Computed values

When the reaction Ru(acac)2(CO)2* → Ru(acac)2(CO)* + CO* on Ru(0001) precovered with 5.7 NH per nm² (1.59 nm² cell, acac: acetylacetonate) is calculated with optB88-vdW//rev-vdW-DF2 (remark: the same calculation in rev-vdW-DF2 missed its lab check on clean surfaces' barriers), the E_TS − E_IS, with the adsorbed reactant as initial state is 0.09 eV and the change in apparent activation energy relative to the clean surface, both measured from the gas phase is 0.66 eV.

When the dissociation step *CHCO → *CH + *CO on the (321) facet of Mo is calculated with r2SCAN+rVV10//rev-vdW-DF2 (remark: the same calculation in rev-vdW-DF2 missed its lab check; the saddle has no imaginary mode on a rigid slab), the E_TS − E_IS, with the adsorbed reactant as initial state is 0.92 eV.

When O2* dissociation to 2 O* on CH2CHCH2/Rh(111) at a coverage of 3.0 CH2CHCH2/nm² (cell cross-section 1.01 nm^2) is calculated with rev-vdW-DF2 (remark: this method missed its lab check on clean surfaces' barriers), the E_TS − E_IS, with the adsorbed reactant as initial state is 0.05 eV and the reverse reaction barrier with respect to separately adsorbed products is 2.63 eV.

We ran optB88-vdW//rev-vdW-DF2 on the reaction Ir(acac)3* → Ir(acac)2* + acac* on Ir(111) precovered with 1.9 acac per nm² (1.61 nm² cell, acac: acetylacetonate) (remark: the same calculation in rev-vdW-DF2 missed its lab check on clean surfaces' barriers; the barrier may be too high, as the path starts above the reactants' lowest state; DFT didn't follow the whole path) and found that its E_TS − E_IS, with the adsorbed reactant as initial state is 2.18 eV and its E_TS − E(gas-phase reactant) is 0.73 eV.

We ran RPBE//rev-vdW-DF2 on the reaction SiCl* → Cl* + Si* on Mo/Si-terminated tetragonal MoSi2(110) (remark: an earlier saddle may be higher) and found that its E_TS − E_IS, with the adsorbed reactant as initial state is 0.29 eV.

When scission of surface-bound CNH2 into surface-bound NH2 and a carbon adatom on the Al/Co termination of CoAl(110) is calculated with RPBE//rev-vdW-DF2, the E_TS − E_IS, with the adsorbed reactant as initial state is 1.59 eV.

We ran RPBE//rev-vdW-DF2 on the reaction Mo(NH3)Br3* → Mo(HBr)(NH2)Br2* on Mo/N-terminated β-Mo2N(001) (remark: the barrier may be far too high, as the path may not begin at the reactant's lowest pose; only an estimate, as no saddle converged) and found that its E_TS − E_IS, with the adsorbed reactant as initial state is 1.66 eV.

We ran RPBE//rev-vdW-DF2 on C2H4(ads) → 2 CH2(ads) on NiAl(110) with Al/Ni termination (remark: the reactant is unbound in this method, so this means little) and found that its E_TS − E_IS, with the adsorbed reactant as initial state is 1.50 eV.

We ran r2SCAN+rVV10//rev-vdW-DF2 on AlBrI3* → AlBrI2* + I* on the Al-terminated Al3Ti(110) surface (remark: the same calculation in rev-vdW-DF2 missed its lab check) and found that its E_TS − E_IS, with the adsorbed reactant as initial state is 0.81 eV.

We ran rev-vdW-DF2 on the reaction Ni(CH3NC(CH2)NCH3)(Me-amd)* → Ni(Me-amd)* + CH3NC(CH2)NCH3* on Si-terminated NiSi2(111) (Me-amd: N,N'-dimethylacetamidinate) (remark: this method missed its lab check) and found that its E_TS − E_IS, with the adsorbed reactant as initial state is 0.14 eV.

We ran rev-vdW-DF2 on the dissociation step *CHCHCCHCH → *CHCHCCH + *CH on the (111) facet of Cu (remark: this method missed its lab check) and found that its E_TS − E_IS, with the adsorbed reactant as initial state is 2.09 eV.

When the surface reaction SiCl3CH2CHCH2_ads → SiCl2CH2CHCH2_ads + Cl_ads on CoSi(100), Co/Si termination is calculated with optB88-vdW//rev-vdW-DF2 (remark: the same calculation in rev-vdW-DF2 missed its lab check; an adsorbed state has a lower form, perhaps behind a barrier; DFT didn't follow the whole path), the E_TS − E_IS, with the adsorbed reactant as initial state is 0.30 eV.